PBEsol run on RhNi₃ [Pmmn] (remark: without LO-TO splitting) finished: highest optical phonon frequency at Γ = 284 cm-1
MACE-MPA-0 (machine-learned potential) run on InCu₂SnBi [C2/m] (remark: without LO-TO splitting) finished: highest optical phonon frequency at Γ = 168 cm-1
PET-OMat-S (machine-learned potential) run on CoAg₂Cu₂Al₅ [Cm] (remark: without LO-TO splitting) finished: highest optical phonon frequency at Γ = 360 cm-1
CHGNet 0.3.0 (machine-learned potential) run on L10 NiFe, +1.5% uniaxial strain along [110] (remark: without LO-TO splitting) finished: highest optical phonon frequency at Γ = 160 cm-1
MACE-MPA-0 (machine-learned potential) run on CdPb₇Te₈ [R3m] (remark: without LO-TO splitting) finished: highest optical phonon frequency at Γ = 135 cm-1
LDA run on TlGaSSe [P3m1] (remark: without LO-TO splitting) finished: highest optical phonon frequency at Γ = 286 cm-1
PET-OMat-S (machine-learned potential) run on Pt2Al3 [P-3m1], -2.4% uniaxial strain along [0001] (remark: without LO-TO splitting) finished: highest optical phonon frequency at Γ = 369 cm-1
MACE-MPA-0 (machine-learned potential) run on TiAlO₃ [Pnma] (remark: without LO-TO splitting) finished: highest optical phonon frequency at Γ = 715 cm-1
PBEsol+D3(BJ) run on kesterite Cu₂HgSnSe₄ (remark: without LO-TO splitting) finished: highest optical phonon frequency at Γ = 234 cm-1
PBEsol run on Sr2Sc2O5 [P4/mmm] (remark: without LO-TO splitting) finished: highest optical phonon frequency at Γ = 773 cm-1
PET-OMat-S (machine-learned potential) run on Nb₃V₅Ag [Imm2] (remark: without LO-TO splitting) finished: highest optical phonon frequency at Γ = 265 cm-1
MACE-MPA-0 (machine-learned potential) run on NaCdBr3 [R-3] (remark: without LO-TO splitting) finished: highest optical phonon frequency at Γ = 147 cm-1